W2Co5Ir5 [Pmmm], 1 + 1 superlattice by DFT-LDA => magnetic moment 0.00 μB per atom